Compound; Functional; Height of Mg above the clean surface's top atoms [Å]; Displacement of Mg from the lattice site [Å]; Distance from Mg to the nearest Si [Å]; Distance from Mg to the nearest Mo [Å]; Bader charge of Mg [e]; Largest displacement of a host atom [Å]
Si-terminated hexagonal MoSi2(10-11) with Mg in place of one Si atom 2.7 Å below the surface; rev-vdW-DF2; -2.72; 0.03; 2.60; 2.64; 1.48; 0.13